First-principles data

## third transition state in the aqueous cleavage of the Si-N bond of Si(NH2)2(OH)-N(SiH3)2 (a cluster model of silicon nitride) by HO2⁻ (keeping its O-O bond), 3 further explicit waters, etchant at 1 mol/L, associative path; at this point: Si-N breaks
ωB97M-V/SMD//B3LYP-D4 results
Si(central)–N(leaving) Wiberg index: 0.21
IAO partial charge of the central Si: 1.75 e
net atomic charge of the leaving N from IAO population analysis: -1.17 e

## fourth transition state in the aqueous cleavage of the Si-N bond of Si(NH2)3-NH2 (a cluster model of silicon nitride) by acid hydrolysis with H3O⁺, 4 further explicit waters, etchant at 1 mol/L, associative path; at this point: Si-N breaks
ωB97M-V/SMD//B3LYP-D4 results
Si(central)–N(leaving) Wiberg index: 0.10
IAO partial charge of the central Si: 1.81 e
net atomic charge of the leaving N from IAO population analysis: -0.86 e

## fourth intermediate in the aqueous cleavage of the Si-N bond of Si(NH2)F2-N(SiH3)2 (a cluster model of silicon nitride) by water (helped by NH3), 3 further explicit waters, etchant at 1 mol/L, associative path; at this point: adduct
ωB97M-V/SMD//B3LYP-D4 results
Si(central)–N(leaving) Wiberg index: 0.60
IAO partial charge of the central Si: 1.84 e
net atomic charge of the leaving N from IAO population analysis: -1.32 e

## the third transition state in the aqueous cleavage of the Si-N bond of Si(NHSiH3)(NH2)2-NH2 (a cluster model of silicon nitride) by HF with HCl, 3 further explicit waters, etchant at 1 mol/L, its parts already together, associative path; at this point: 2 H transfers
ωB97M-V/SMD//B3LYP-D4 results
Si(central)–N(leaving) Wiberg index: 0.45
IAO partial charge of the central Si: 1.76 e
net atomic charge of the leaving N from IAO population analysis: -0.77 e

## TS2 of Si-N scission by H3PO4(aq) (silicon nitride modeled as the cluster Si(NH2)2(OH)-NHSiH3), 1 further explicit water, etchant at 1 mol/L, associative path; at this point: 2 H transfers
ωB97M-V/SMD//B3LYP-D4 results
Si(central)–N(leaving) Wiberg index: 0.78
IAO partial charge of the central Si: 1.77 e
net atomic charge of the leaving N from IAO population analysis: -1.18 e

## first intermediate in solution-phase (aqueous) Si-N bond cleavage of Si(NH2)2F-N(SiH3)2, a Si₃N₄ cluster model, by H3PO4 together with H3O⁺, 3 further explicit waters, etchant at 1 mol/L, its parts already together, associative path; at this point: adduct
ωB97M-V/SMD//B3LYP-D4 results
Si(central)–N(leaving) Wiberg index: 0.76
IAO partial charge of the central Si: 1.81 e
net atomic charge of the leaving N from IAO population analysis: -1.32 e
bond order (Wiberg) of the new Si–O linkage: 0.44

## the second transition state in the aqueous cleavage of the Si-N bond of Si(NH2)2(OH)-NH2 (a cluster model of silicon nitride) by HF with H3PO4, 3 further explicit waters, etchant at 1 mol/L, its parts already together, associative path; at this point: 2 H transfers
ωB97M-V/SMD//B3LYP-D4 results
Si(central)–N(leaving) Wiberg index: 0.43
IAO partial charge of the central Si: 1.81 e
net atomic charge of the leaving N from IAO population analysis: -0.78 e

## second Si–N cleavage intermediate of SiF3-N(SiH3)2 (SiN_x cluster model) in water with HF2⁻ as the attacking species, 2 further explicit waters, etchant at 1 mol/L, associative path; at this point: adduct
ωB97M-V/SMD//B3LYP-D4 results
Si(central)–N(leaving) Wiberg index: 0.59
IAO partial charge of the central Si: 1.95 e
net atomic charge of the leaving N from IAO population analysis: -1.33 e

## the intermediate in the aqueous cleavage of the Si-N bond of Si(OH)3-NH2 (a cluster model of silicon nitride) by HF, 6 further explicit waters, etchant at 1 mol/L, associative path; at this point: adduct
ωB97M-V/SMD//B3LYP-D4 results
Si(central)–N(leaving) Wiberg index: 0.42
IAO partial charge of the central Si: 1.90 e
net atomic charge of the leaving N from IAO population analysis: -0.76 e
bond order (Wiberg) of the new Si–F linkage: 0.51

## second transition state (TS2) for breaking the Si-N bond of the Si3N4 model cluster Si(OH)3-NHSiH3 with HF2⁻(aq), 6 further explicit waters, etchant at 1 mol/L, associative path; at this point: Si-N breaks
ωB97M-V/SMD//B3LYP-D4 results
Si(central)–N(leaving) Wiberg index: 0.08
IAO partial charge of the central Si: 1.96 e
net atomic charge of the leaving N from IAO population analysis: -1.01 e

## second transition state (TS2) for breaking the Si-N bond of the Si3N4 model cluster Si(NH2)2F-NHSiH3 with OH⁻(aq), 6 further explicit waters, etchant at 1 mol/L, associative path; at this point: H transfer
ωB97M-V/SMD//B3LYP-D4 results
Si(central)–N(leaving) Wiberg index: 0.49
IAO partial charge of the central Si: 1.79 e
net atomic charge of the leaving N from IAO population analysis: -1.05 e

## the second transition state in the aqueous cleavage of the Si-N bond of Si(NH2)(OH)2-NH2 (a cluster model of silicon nitride) by H2F3⁻, 3 further explicit waters, etchant at 1 mol/L, associative path; at this point: Si-N breaks and H transfer
ωB97M-V/SMD//B3LYP-D4 results
Si(central)–N(leaving) Wiberg index: 0.07
IAO partial charge of the central Si: 1.94 e
net atomic charge of the leaving N from IAO population analysis: -0.86 e

## second transition state in the aqueous cleavage of the Si-N bond of SiF2-NH in the ring SiF2NH(SiH2NH) (a cluster model of silicon nitride) by water, 3 further explicit waters, in pure water, associative path; at this point: 3 H transfers
ωB97M-V/SMD//B3LYP-D4 results
Si(central)–N(leaving) Wiberg index: 0.56
IAO partial charge of the central Si: 1.88 e
net atomic charge of the leaving N from IAO population analysis: -1.18 e

## third transition state in the aqueous cleavage of the Si-N bond of Si(OH)3-NHSi(OH)3 (a cluster model of silicon nitride) by OH⁻ with N(CH3)4⁺, 3 further explicit waters, etchant at 1 mol/L, its parts already together, associative path; at this point: Si-N breaks
ωB97M-V/SMD//B3LYP-D4 results
Si(central)–N(leaving) Wiberg index: 0.21
IAO partial charge of the central Si: 1.89 e
net atomic charge of the leaving N from IAO population analysis: -0.99 e

## third intermediate in the aqueous cleavage of the Si-N bond of Si(NH2)3-NHSiF3 (a cluster model of silicon nitride) by HF with H3O⁺, 3 further explicit waters, etchant at 1 mol/L, its parts already together, associative path; at this point: adduct
ωB97M-V/SMD//B3LYP-D4 results
Si(central)–N(leaving) Wiberg index: 0.62

## the sixth transition state in the aqueous cleavage of the Si-N bond of Si(NH2)3-N(SiH3)2 (a cluster model of silicon nitride) by HF with H3PO4, 3 further explicit waters, etchant at 1 mol/L, its parts already together, associative path; at this point: H transfer
ωB97M-V/SMD//B3LYP-D4 results
Si(central)–N(leaving) Wiberg index: 0.64
IAO partial charge of the central Si: 1.70 e
net atomic charge of the leaving N from IAO population analysis: -1.32 e